[r2SCAN] GaP, interstitial Si atom (Si(i)) (remark: the spin is unsure; a lower state may be missing; the guest may have taken a host atom's site): number of unpaired electrons per defect of charge 0 = 0.0, number of unpaired electrons per defect of charge -1 = 1, number of unpaired electrons per defect of charge -2 = 0.0, on-site magnetic moment of Si in the -1 charge state, integrated over the PAW sphere = 0.02 Bohr magnetons
[r2SCAN] Si2ON2 (Cmc21, orthorhombic), interstitial B atom (B(i)) (remark: the spin is unsure; a lower state may be missing): number of unpaired electrons per defect of charge -3 = 0.0, on-site magnetic moment of B in the +2 charge state, integrated over the PAW sphere = 0.45 Bohr magnetons, on-site magnetic moment of B in the 0 charge state, integrated over the PAW sphere = 0.06 Bohr magnetons, on-site magnetic moment of B in the -2 charge state, integrated over the PAW sphere = 0.22 Bohr magnetons
[r2SCAN] ordered Sc0.125Al0.875N (Cm, monoclinic), Mg at the Sc position (Mg(Sc)), alloy with ordered site occupancies: number of unpaired electrons per defect of charge 0 = 1, number of unpaired electrons per defect of charge -1 = 0.0
[r2SCAN] ordered Ge0.25Si0.75 (P-4m2, tetragonal), N at the Ge position (N(Ge)), alloy with ordered site occupancies: number of unpaired electrons per defect of charge +1 = 0.0, number of unpaired electrons per defect of charge 0 = 1, number of unpaired electrons per defect of charge -1 = 0.0, on-site magnetic moment of N in the 0 charge state, integrated over the PAW sphere = 0.04 Bohr magnetons
[r2SCAN] trigonal LiNbO3, interstitial B atom (B(i)) (remark: a lower state may be missing): number of unpaired electrons per defect of charge +3 = 0.0, number of unpaired electrons per defect of charge +2 = 1, number of unpaired electrons per defect of charge +1 = 0.0, number of unpaired electrons per defect of charge -1 = 0.0
[r2SCAN] tetragonal BaTiO3, W at the Ba position (W(Ba)) (remark: the perfect host is probably unstable at 0 K; the spin is unsure): number of unpaired electrons per defect of charge +4 = 0.0, number of unpaired electrons per defect of charge +3 = 1, number of unpaired electrons per defect of charge +2 = 2, on-site magnetic moment of W in the +3 charge state, integrated over the PAW sphere = 0.83 Bohr magnetons, on-site magnetic moment of W in the +2 charge state, integrated over the PAW sphere = 1.62 Bohr magnetons
[r2SCAN] low quartz (SiO2), Sn at the Si position (Sn(Si)): number of unpaired electrons per defect of charge +1 = 1, number of unpaired electrons per defect of charge 0 = 0.0, number of unpaired electrons per defect of charge -1 = 1, number of unpaired electrons per defect of charge -2 = 0.0, on-site magnetic moment of Sn in the -1 charge state, integrated over the PAW sphere = 0.31 Bohr magnetons
[r2SCAN] 3C-SiC (F-43m, cubic), interstitial B atom (B(i)) (remark: the spin is unsure; a lower state may be missing): number of unpaired electrons per defect of charge +3 = 0.0, number of unpaired electrons per defect of charge +2 = 1, number of unpaired electrons per defect of charge +1 = 0.0, on-site magnetic moment of B in the +2 charge state, integrated over the PAW sphere = 0.27 Bohr magnetons
[r2SCAN] ZrO2 (Pca21, orthorhombic), Mo at the Zr position (Mo(Zr)) (remark: the spin is unsure): number of unpaired electrons per defect of charge +2 = 0.0, number of unpaired electrons per defect of charge +1 = 1, number of unpaired electrons per defect of charge 0 = 2, number of unpaired electrons per defect of charge -1 = 3, number of unpaired electrons per defect of charge -2 = 2, number of unpaired electrons per defect of charge -3 = 1
[r2SCAN+rVV10] wurtzite CdSe (P63mc, hexagonal), Ru at the Cd position (Ru(Cd)) (remark: the spin is unsure): number of unpaired electrons per defect of charge +2 = 0.0, number of unpaired electrons per defect of charge +1 = 1, on-site magnetic moment of Ru in the +1 charge state, integrated over the PAW sphere = 0.69 Bohr magnetons
[r2SCAN] beta-Ga2O3 (C2/m, monoclinic), Mn at the Ga position (Mn(Ga)), 4i lattice site, nearest-neighbour shell of 6 O atoms, mean separation 2.00 Å: number of unpaired electrons per defect of charge +1 = 3, number of unpaired electrons per defect of charge 0 = 4, number of unpaired electrons per defect of charge -1 = 5, on-site magnetic moment of Mn in the +1 charge state, integrated over the PAW sphere = 2.86 Bohr magnetons, on-site magnetic moment of Mn in the 0 charge state, integrated over the PAW sphere = 3.70 Bohr magnetons, on-site magnetic moment of Mn in the -1 charge state, integrated over the PAW sphere = 4.50 Bohr magnetons
[r2SCAN+rVV10] greenockite (CdS), interstitial Cr atom (Cr(i)) (remark: a lower state may be missing): number of unpaired electrons per defect of charge +3 = 3, number of unpaired electrons per defect of charge +2 = 4, number of unpaired electrons per defect of charge +1 = 5, on-site magnetic moment of Cr in the +3 charge state, integrated over the PAW sphere = 2.89 Bohr magnetons, on-site magnetic moment of Cr in the +2 charge state, integrated over the PAW sphere = 3.44 Bohr magnetons, on-site magnetic moment of Cr in the +1 charge state, integrated over the PAW sphere = 3.78 Bohr magnetons
[r2SCAN] hexagonal La2O3, Re at the La position (Re(La)) (remark: the spin is unsure): number of unpaired electrons per defect of charge -4 = 2, on-site magnetic moment of Re in the +3 charge state, integrated over the PAW sphere = 0.79 Bohr magnetons, on-site magnetic moment of Re in the +2 charge state, integrated over the PAW sphere = 1.51 Bohr magnetons, on-site magnetic moment of Re in the 0 charge state, integrated over the PAW sphere = 1.59 Bohr magnetons, on-site magnetic moment of Re in the -1 charge state, integrated over the PAW sphere = 2.42 Bohr magnetons, on-site magnetic moment of Re in the -2 charge state, integrated over the PAW sphere = 1.67 Bohr magnetons
[r2SCAN] α-quartz GeO2 (P3121), W on Ge's site (remark: the spin is unsure): number of unpaired electrons per defect of charge +2 = 0.0, number of unpaired electrons per defect of charge +1 = 1, number of unpaired electrons per defect of charge 0 = 2, on-site magnetic moment of W in the +1 charge state, integrated over the PAW sphere = 0.78 Bohr magnetons, on-site magnetic moment of W in the 0 charge state, integrated over the PAW sphere = 1.60 Bohr magnetons
[r2SCAN] Ge, substitutional Cl impurity (Cl(Ge)): number of unpaired electrons per defect of charge +1 = 0.0, number of unpaired electrons per defect of charge 0 = 1, number of unpaired electrons per defect of charge -1 = 0.0, on-site magnetic moment of Cl in the 0 charge state, integrated over the PAW sphere = 0.04 Bohr magnetons
[r2SCAN] BN (F-43m, cubic), Ru at the B position (Ru(B)) (remark: the spin is unsure): number of unpaired electrons per defect of charge +2 = 1, number of unpaired electrons per defect of charge +1 = 0.0, number of unpaired electrons per defect of charge 0 = 1, number of unpaired electrons per defect of charge -1 = 2, number of unpaired electrons per defect of charge -2 = 3, on-site magnetic moment of Ru in the +2 charge state, integrated over the PAW sphere = 0.69 Bohr magnetons
[r2SCAN] ZnO, Na at the Zn position (Na(Zn)): number of unpaired electrons per defect of charge 0 = 1, number of unpaired electrons per defect of charge -1 = 0.0
[r2SCAN] α-AlF3 (R-3c, rhombohedral), Co at the Al position (Co(Al)): number of unpaired electrons per defect of charge 0 = 4, number of unpaired electrons per defect of charge -1 = 3, on-site magnetic moment of Co in the 0 charge state, integrated over the PAW sphere = 3.28 Bohr magnetons, on-site magnetic moment of Co in the -1 charge state, integrated over the PAW sphere = 2.77 Bohr magnetons
[r2SCAN+rVV10] AlSb, As at the Al position (As(Al)): number of unpaired electrons per defect of charge +2 = 0.0, number of unpaired electrons per defect of charge +1 = 1, number of unpaired electrons per defect of charge 0 = 0.0, on-site magnetic moment of As in the +1 charge state, integrated over the PAW sphere = 0.07 Bohr magnetons
[r2SCAN] beta-Si3N4, Bi at the Si position (Bi(Si)): number of unpaired electrons per defect of charge +1 = 0.0, number of unpaired electrons per defect of charge 0 = 1, number of unpaired electrons per defect of charge -1 = 0.0, number of unpaired electrons per defect of charge -2 = 1, number of unpaired electrons per defect of charge -3 = 0.0, on-site magnetic moment of Bi in the 0 charge state, integrated over the PAW sphere = 0.00 Bohr magnetons
[r2SCAN+rVV10] ordered GeSe0.75S0.25 (P-1, triclinic), C at the Se position (C(Se)), ordered compound, not a random alloy, Wyckoff site 2i, 3 × Ge at d_avg = 2.57 Å: number of unpaired electrons per defect of charge 0 = 0.0, number of unpaired electrons per defect of charge -1 = 1, number of unpaired electrons per defect of charge -2 = 0.0, on-site magnetic moment of C in the -1 charge state, integrated over the PAW sphere = 0.06 Bohr magnetons
[r2SCAN] CuAu-ordered Ga0.5Al0.5As (P-4m2, tetragonal), Au at the Ga position (Au(Ga)), alloy with ordered site occupancies (remark: the spin is unsure): number of unpaired electrons per defect of charge 0 = 2, number of unpaired electrons per defect of charge -1 = 1, number of unpaired electrons per defect of charge -2 = 0.0, on-site magnetic moment of Au in the 0 charge state, integrated over the PAW sphere = 0.27 Bohr magnetons, on-site magnetic moment of Au in the -1 charge state, integrated over the PAW sphere = 0.15 Bohr magnetons
[r2SCAN] bixbyite In2O3 (Ia-3, cubic), W at the In position (W(In)), 24d site, 6-fold O coordination, mean distance 2.19 Å (remark: a lower state may be missing; the spin is unsure): number of unpaired electrons per defect of charge +3 = 0.0, number of unpaired electrons per defect of charge +2 = 1
[r2SCAN] HfSiO4 (I41/amd), B on Hf's site: number of unpaired electrons per defect of charge +3 = 0.0, number of unpaired electrons per defect of charge +2 = 1, number of unpaired electrons per defect of charge 0 = 1, number of unpaired electrons per defect of charge -1 = 0.0, on-site magnetic moment of B in the +2 charge state, integrated over the PAW sphere = 0.00 Bohr magnetons
[r2SCAN] wurtzite BeO (P63mc), interstitial Ru (remark: the spin is unsure; a lower state may be missing): number of unpaired electrons per defect of charge +5 = 3, number of unpaired electrons per defect of charge +4 = 2, number of unpaired electrons per defect of charge +3 = 1, number of unpaired electrons per defect of charge +2 = 0.0, number of unpaired electrons per defect of charge +1 = 1, number of unpaired electrons per defect of charge 0 = 0.0
[r2SCAN] tetragonal MgF2, interstitial O atom (O(i)) (remark: the spin is unsure; a lower state may be missing): number of unpaired electrons per defect of charge +2 = 2, number of unpaired electrons per defect of charge +1 = 1, number of unpaired electrons per defect of charge 0 = 0.0, number of unpaired electrons per defect of charge -1 = 1, on-site magnetic moment of O in the +2 charge state, integrated over the PAW sphere = 1.12 Bohr magnetons, on-site magnetic moment of O in the +1 charge state, integrated over the PAW sphere = 0.63 Bohr magnetons
[r2SCAN] GaN, C at the N position (C(N)): number of unpaired electrons per defect of charge 0 = 1, number of unpaired electrons per defect of charge -1 = 0.0, on-site magnetic moment of C in the 0 charge state, integrated over the PAW sphere = 0.25 Bohr magnetons
[r2SCAN+rVV10] zinc-blende InP (F-43m), interstitial N (remark: the spin is unsure; a lower state may be missing): number of unpaired electrons per defect of charge 0 = 1, on-site magnetic moment of N in the 0 charge state, integrated over the PAW sphere = 0.18 Bohr magnetons
[r2SCAN+rVV10] ordered In0.75Al0.25As (P-43m, cubic), interstitial P atom (P(i)), alloy with ordered site occupancies (remark: the spin is unsure; a lower state may be missing): number of unpaired electrons per defect of charge +1 = 0.0, number of unpaired electrons per defect of charge 0 = 1, on-site magnetic moment of P in the 0 charge state, integrated over the PAW sphere = 0.20 Bohr magnetons
[r2SCAN] HfZrO4 (Cmmm), Si on Zr's site: number of unpaired electrons per defect of charge +2 = 0.0, number of unpaired electrons per defect of charge +1 = 1, number of unpaired electrons per defect of charge 0 = 0.0
[r2SCAN] ferroelectric LiTaO3 (R3c, rhombohedral), Na at the Ta position (Na(Ta)): number of unpaired electrons per defect of charge +4 = 0.0, number of unpaired electrons per defect of charge +3 = 1, number of unpaired electrons per defect of charge +2 = 0.0, number of unpaired electrons per defect of charge -1 = 1, number of unpaired electrons per defect of charge -2 = 0.0, number of unpaired electrons per defect of charge -4 = 0.0
[r2SCAN] zinc-blende Ge0.5Si0.5, Ta at the Si position (Ta(Si)) (remark: the spin is unsure): number of unpaired electrons per defect of charge +1 = 0.0, number of unpaired electrons per defect of charge 0 = 1, number of unpaired electrons per defect of charge -1 = 0.0, on-site magnetic moment of Ta in the 0 charge state, integrated over the PAW sphere = 0.39 Bohr magnetons